aniline adsorbed on bare β-Si3N4(10-10), coverage 0.76 per nm², intact | HSE06-D3//r2SCAN+rVV10 (remark: not checked against measurements; at best metastable, as a reacted form is lower in r2SCAN+rVV10; a bond of the surface opens) | energy of adsorption, negative when adsorption is favorable: -2.73 eV
amorphous mixed oxide of indium, gallium and zinc in the atomic proportions 1:3:6, Zn atom (bonded to 4 O at 1.93 to 2.02 Å) (the higher in coupling of 2 such), pristine, quenched model 5 | LAK on r2SCAN geometries (remark: such values missed their lab check; a learned potential made the glass) | ⁶⁷Zn C_Q: 26.9 MHz
orthorhombic antipolar Hf0.5Zr0.5O2 (space group No. 61, Pbca) containing magnesium on 3.12% and tantalum on 6.25% of its cation sites, σ = 0, single SQS configuration, Zr15Hf14Ta2MgO64 | r2SCAN+rVV10 | effective CN of Ta: 6.7 | mean Ta bond length: 2.049 Å | effective CN of Hf: 6.8 | mean Hf bond length: 2.133 Å | effective CN of Zr: 6.8 | mean Zr bond length: 2.145 Å
net deposition reaction 5Ti(C6H6)2(g) + 9SiH2I2(g) = Ti5Si3(s) + 10C6H6(g) + 6SiHI3(g) + 6H2(g) | optB88-vdW//rev-vdW-DF2 (remark: this method missed its lab check, putting depositions too far uphill) | electronic energy change of the reaction, ΔE: -6.18 eV | Gibbs free energy of reaction at 200 °C and 1 bar partial pressure of each gas: -10.59 eV | Gibbs free energy of reaction at 300 °C and 1 bar partial pressure of each gas: -11.49 eV | Gibbs free energy of reaction at 400 °C and 1 bar partial pressure of each gas: -12.39 eV
rutile GeO2 (No. 136), defect pair of a N-on-O substitution and an interstitial H atom (N_O–H_i), charge 0, Cs symmetry, atom: the defect's N, with 1 H and 3 Ge as neighbours | DFT-r2SCAN | on-site IFC along the stiffest principal axis (rest of the lattice fixed): 49.4 eV/Å² | middle eigenvalue of the on-site force-constant matrix with all other atoms held fixed: 32.8 eV/Å² | on-site force constant along the softest direction (all other atoms fixed): 24.9 eV/Å²
TiAl (P4/mmm), free-standing 1.16 nm thick (111) film, indices of the four-atom cell, 5 atomic layers | RPBE on rescaled r2SCAN geometries | DOS at EF: 0.829 states/(eV atom)
an O vacancy near the interface of orthorhombic HfO2(100) on amorphous SiO2, 1.8 Å into the orthorhombic HfO2 from interface 1, at a site bonded to 3 Hf | DFT-HSE06 (remark: one site in one model; a metastable level; the defect moves or rebonds away from this site; this method missed its lab check) | (+2/+1) charge transition level above the VBM of orthorhombic HfO2: 5.98 eV | depth of the (+2/+1) trap level below the conduction band edge of orthorhombic HfO2: 0.05 eV | ε(+2/+1) − E_VBM, a-SiO2: 6.55 eV | (+2/+1) charge transition level below the CBM of amorphous SiO2: 0.93 eV | (+2/-2) charge transition level above the VBM of orthorhombic HfO2: 4.98 eV
oxygen interstitial near the heterointerface of an amorphous HfO2 film on amorphous Al2O3, 1.5 Å into a-Al2O3 from interface 1, q = +2: 2 O neighbors, q = -2: 2 Al + 1 Hf neighbors, EF = E_VBM(a-HfO2), O2 molecule reference | HISS (remark: one site in one model; not checked against measurements) | formation energy, charge state +2: -0.76 eV | formation energy, charge state +1: -0.24 eV | formation energy, charge state 0: 0.26 eV
gas-phase addition of BCl3 to MoOCl3 to form Mo(BCl2O)Cl4 | ωB97M-V//ωB97X-D3(BJ) (remark: not checked against measurements) | ΔH of reaction at 298 K: -23.4 kJ/mol | free enthalpy of reaction ΔrG at 100 °C and 1 bar: 44.2 kJ/mol | free enthalpy of reaction ΔrG at 200 °C and 1 bar: 63.2 kJ/mol | free enthalpy of reaction ΔrG at 300 °C and 1 bar: 82.2 kJ/mol | free enthalpy of reaction ΔrG at 400 °C and 1 bar: 101.1 kJ/mol
bare CoSi2(111), ending in a Si-Co-Si trilayer, O atom (bonded to 2 Si and Co of the surface) of reacted RuO4 (split into O3Ru (on Co and Si) and O (on Co and Si)), coverage 0.91 per nm² | PBEsol ΔSCF on r2SCAN+rVV10 geometries (remark: its lab check passed, but had no case like this; other products may be lower) | binding energy of the O 1s photoemission line (zero at the Fermi level, calibrated using one measured line): 530.81 eV
excess Zr atom in non-crystalline W50Si20N30, seeded in the largest open-volume sites and relaxed, site-averaged | RPBE on r2SCAN geometries (remark: the same calculation in r2SCAN missed its lab check; a learned potential made the glass; single hops understate the barrier to diffusion) | energy barrier of the most facile single hop: 2.08 eV | solution energy at the saddle point of the lowest-barrier hop, relative to bulk Zr: 1.09 eV
amorphous mixed oxide of indium, gallium and zinc in the atomic proportions 1:2:1, O atom (bonded to 1 In, 1 Ga and 1 Zn at 1.88 to 2.07 Å), pristine, quenched model 7 | LAK on r2SCAN geometries (remark: such values missed their lab check; a learned potential made the glass) | oxygen-17 quadrupolar coupling C_Q: 5.48 MHz
amorphous indium-gallium oxide (2:1 In:Ga), O atom (bonded to 4 In; 3.81 Å from the defect) at an O vacancy (charge +2; the missing O was bonded to 2 In and 1 Ga; nearest metals Ga at 2.6 Å, In at 2.6 Å, In at 2.8 Å, In at 3.2 Å and In at 3.4 Å) | LAK on r2SCAN geometries (remark: such values missed their lab check; a learned potential made the glass; includes a lasting rearrangement of the glass) | oxygen-17 quadrupolar coupling C_Q: -2.81 MHz
4H-SiC (No. 186), defect pair of an As-on-Si substitution and an interstitial H atom (As_Si–H_i), at the h site of Si, total magnetic moment 0 μ_B for q = +2 and 1 μ_B for q = +1, metastable configuration for q = +1 | HISS + one-dimensional multiphonon theory with HSE06 coupling (remark: one charge is never the lowest (negative U); the pair isn't bound at some charges; one vibration describes it poorly; such values missed their lab check badly, and real capture can be far faster) | direct non-radiative multiphonon capture cross-section for holes at room temperature, defect initially in charge state +1: 2.6e-18 cm²
CH3CHCH adsorbed on Al/Cu-terminated η2-CuAl(001) (axes b < c < a) | r2SCAN+rVV10//rev-vdW-DF2 (remark: the same calculation in rev-vdW-DF2 missed its lab check) | formation energy relative to CH4(g) and H2(g): 2.85 eV
O at an interstitial site in amorphous In-Zn oxide (In:Zn = 5:1 at. ratio), at a site where it rests at charge 0 as a peroxide ion, with O bonded to Zn at 1.98 Å, Zn at 2.05 Å, In at 2.22 Å, and O bonded to Zn at 2.01 Å, In at 2.42 Å, In at 2.44 Å, Fermi level at the conduction band minimum, against ½O2 | HSE06 (relaxed in HSE06) (remark: a learned potential made the glass; not checked against measurements, and a related check on crystals missed; one site in one model; a lower form of another sort isn't counted) | formation energy of the defect in the -1 charge state: 0.70 eV
interstitial H in amorphous In-Ga-Sn-Zn oxide (In:Ga:Sn:Zn = 2:1:1:2), 145-atom sample no. 5 | HISS (remark: a learned potential made the glass; not checked against measurements) | (+1/-1) transition level below the conduction band minimum (most stable site for each charge state, hydride only for charge -1): -0.84 eV | energy separation EC − ET for the +1/-1 transition between the lowest-energy sites of the two charge states: -0.30 eV
a C vacancy near the interface of SiO2 on 4H-SiC(1-100), 3.7 Å into the 4H-SiC from interface 1, at a site bonded to 4 Si | TASK (remark: one site in one model; the same calculation in HSE06 missed its lab check) | Hubbard U of the defect level, U_eff, with q = +1 as the middle charge state: 0.30 eV | Hubbard U of the defect level, U_eff, with q = 0 as the middle charge state: 1.21 eV | Hubbard U of the defect level, U_eff, with q = -1 as the middle charge state: -0.03 eV
IrCl3 adsorbed on Si-terminated IrSi(011) (axes b < a < c) precovered with 7.6 CH3 per nm², 1.57 nm² cell | rev-vdW-DF2 (remark: the layer rearranges into a higher form than its reference, and a lower one may exist; it may split as it lands) | nearest surface Si distance from adsorbate Ir: 2.21 Å | minimum Ir(ads)-Ir(surf) bond distance: 2.67 Å | nearest surface Si distance from adsorbate Cl: 2.27 Å | maximum Ir–Cl bond distance in the adsorbate: 2.60 Å
zinc-blende Si0.5Ge0.5 (No. 216), defect pair of a B-on-Si substitution and an interstitial F atom (B_Si–F_i), an ordered alloy, charge -1, spin 1/2, about C3v symmetry, nucleus: B with 1 F at 1.43 Å and 3 Ge at 2.14 Å, part of the defect, 3.63 Å from the atom with the most spin | DFT-HSE06 (remark: this charge is never the stable one; probably depends on the cell's size) | e²qQ/h for ¹¹B: 0.94 MHz | η_EFG: 0.00 | site spin magnetisation (Voronoi-cell integration): 0.008 electrons | atomic s spin population ρs (PAW sphere): 0.001 electrons | p contribution to the site's PAW-sphere spin magnetisation: 0.005 electrons
SrZrO3 perovskite with 2 Ta on Zr sites and 1 strontium vacancy per 8 f.u., lowest-energy configuration found, zero stress, space group P1, pseudocubic axes a ≤ b ≤ c, single-domain response at 0 K and constant strain | DFT (LDA) (remark: the same calculation in r2SCAN+rVV10 missed its lab check; the cell is polar, so this may be a frozen ferroelectric's response) | lowest principal static k-value: 34.3 | median eigenvalue of the static permittivity tensor εs: 40.6 | largest eigenvalue of the static dielectric tensor: 41.4
uncovered (111) face of iridium, F atom (bonded to Ta; 4.4 Å above the adsorbate-free surface's top heavy atom) of intact adsorbed TaF5, coverage = 0.98/nm2 | RPBE ΔSCF on r2SCAN+rVV10 geometries (remark: its lab check passed, but had no case like this; a charge-transfer final state, so the main line may lie higher) | binding energy of the F 1s photoemission line (zero at the Fermi level, calibrated using one measured line): 684.14 eV
Si(100)-(2×1), with one H on each dimer atom, etch step (*Si)2(*SiH)SiH + OH(g) → (*Si)2(*SiH)Si• + H2O(g) (OH• taking H), 1.18 nm² cell | r2SCAN+rVV10 (remark: its k-points omit Γ, so the gap may be too wide) | HOMO level of the slab before the etch step (E_vac = 0): -5.26 eV | lowest unoccupied orbital energy of the initial slab on the absolute vacuum scale: -3.56 eV | highest occupied energy level of the slab relative to vacuum after the reaction step and removal of any gaseous product: -5.11 eV | position of the slab's lowest empty electronic level after the step and loss of any gaseous product (vacuum level set to zero): -3.98 eV
the gas-phase protolysis Pt(CH3)3Cp + HI → Pt(CH3)2CpI + CH4 | ωB97X-D3(BJ) | S(TS) − ΣS(isolated starting reactants) at 298 K and 1 bar for step 2 of 2 on the singlet path: -153.6 J/(mol K) | zero-point vibrational energy (ZPVE) of the transition state relative to the separated reactants for singlet step 2 of 2: 14.8 kJ/mol
uncovered (0001) face of ruthenium, band of the bend of CH bonded to two C and Ru (mixed with the skeletal bend at Ru bonded to 10 C; skeletal bend at CH bonded to two C and two Ru; the 6th highest in wavenumber of 6 such; one mode per cell) at the reacting site after the step RuCp2 → C10H9Ru* + H* (RuCp2 dissociates at a C-H bond of a ring), slab model with a cell area of 1.0 nm² | r2SCAN+rVV10 (remark: such values missed their lab check in r2SCAN+rVV10; the product may have lower forms) | harmonic vibrational frequency: 804 1/cm
baddeleyite-type HfO2, defect pair of a Ca-on-Hf substitution and an interstitial Li atom (Ca_Hf–Li_i), charge 0, spin 1/2, about C1 symmetry, nucleus: Hf with 7 O at 2.05 to 2.20 Å, 3.52 Å from the atom with the most spin | r2SCAN on HSE06 geometries (remark: this charge is never the stable one) | site spin magnetisation (Voronoi-cell integration): -0.004 electrons
wurtzite ZnO (P63mc), Cu on Zn's site next to a vacancy of Zn, net spin 2 μB at charge -1 and 1 μB at charge -2, in a metastable form at charge -1 | DD-r2SCAN | mass-weighted displacement ΔQ between charge states -1 and -2: 2.73 amu^½ Å | maximum atomic displacement between charge states -1 and -2: 0.23 Å
wurtzite GaN (P63mc), interstitial Mo, charge +3, spin 3/2, about Cs symmetry, nucleus: Mo with 6 N at 2.04 to 2.45 Å and 5 Ga at 2.44 to 2.69 Å, part of the defect and with the most spin | DFT-HSE06 | site spin magnetisation (Voronoi-cell integration): 2.120 electrons | atomic s spin population ρs (PAW sphere): 0.008 electrons | p contribution to the site's PAW-sphere spin magnetisation: -0.001 electrons | atomic d spin population ρd (PAW sphere): 1.872 electrons | atomic f spin population ρf (PAW sphere): 0.003 electrons
adsorbate-free AlN(10-10), ordered monolayer of the phosphonic acid C11H26NO3P (R-PO(OH)2 → RPO3H* + H*, R = 11-aminoundecyl, H* on a surface anion), 4.32 molecules/nm², 2 per cell | rev-vdW-DF2 (remark: not checked against measurements; protons moved, so the layer isn't quite the equation's product; the molecules pull a cation off the surface, and may etch it) | monolayer formation energy per molecule from the uncoated substrate and the vapor (negative values favorable): -6.51 eV | reaction energy per unit area relative to the uncoated surface and gas-phase molecules (negative = favorable): -28.1 eV/nm²
amorphous gallium-zinc oxide (1:5 Ga:Zn), Zn atom (with a share of the trapped electrons; neighbours O at 1.97, 2.00 and 2.00 Å; nearest metal Zn at 2.35 Å; 4.81 Å from the defect) at interstitial H (charge -1; as a hydroxyl; nearest metals Zn at 2.4 Å, Zn at 2.5 Å, Zn at 2.6 Å, Zn at 2.6 Å and Zn at 2.8 Å) | DFT-r2SCAN (remark: not checked against measurements; a learned potential made the glass; it may ionize in a larger cell; metals trap two of the electrons, and in HSE06 such forms are almost never as stable as charge +1; includes a lasting rearrangement of the glass; without the cell's charged background, about 0.2 eV higher per unit of positive charge; with the core hole its sign may differ) | initial-state contribution to the Zn 1s binding energy shift from the average over Zn atoms in the defect-free film: 0.48 eV | initial-state zinc 1s core-electron binding energy minus that of the same atom without the defect: 0.90 eV
InGaZnO4 (No. 10), defect pair of a W-on-In substitution and a Zn monovacancy (W_In–V_Zn), Ga and Zn ordered in rows, charge 0, spin 1/2, on the In site with 6 O at a mean 2.19 Å, about C1 symmetry, nucleus: In with 6 O at 2.14 to 2.24 Å, 3.34 Å from the atom with the most spin | PBEsol on HSE06 geometries (remark: sensitive to the k-mesh; the isotropic part lacks core polarization) | Fermi contact hyperfine parameter a of ¹¹⁵In: 294 MHz | anisotropic ¹¹⁵In hyperfine interaction constant b (A∥ = a + 2b): 4.47 MHz
bare Pt(111), ordered monolayer of the phosphonic acid C12H24F3O3P (R-PO(OH)2 → RPO3H* + ½ H2, R = 12,12,12-trifluorododecyl) | rev-vdW-DF2 (remark: this kind of calculation missed its lab check; at one density or more, includes a rearrangement of the surface) | packing density with the lowest energy per molecule among 3.75, 4.28 and 5: 3.75 molecules/nm²